First-principles data

At the r²SCAN level, NaNpTe2O8 in P-1 shows a r²SCAN bandgap excluding SOC of 0.85 eV.
According to r²SCAN, triclinic C22H32N2O11 in No. 1 has a r²SCAN bandgap excluding SOC of 4.67 eV.
According to r²SCAN, triclinic NaScGe2Cl8 in No. 2 has a r²SCAN bandgap excluding SOC of 3.15 eV.
According to r²SCAN, orthorhombic Y2BiSbO8 in No. 65 has a r²SCAN bandgap excluding SOC of 0.92 eV.
According to r²SCAN, triclinic C14H17BF2N4 in No. 2 has a r²SCAN bandgap excluding SOC of 1.02 eV.
At the r²SCAN level, Bi4TaO8Cl in P4/mmm shows a r²SCAN bandgap excluding SOC of 1.82 eV.
According to r²SCAN, monoclinic Ba2(PO4)I in No. 14 has a r²SCAN bandgap excluding SOC of 5.02 eV.
At the r²SCAN level, triclinic Li2CdW2O8 in No. 2 shows a r²SCAN bandgap excluding SOC of 3.59 eV.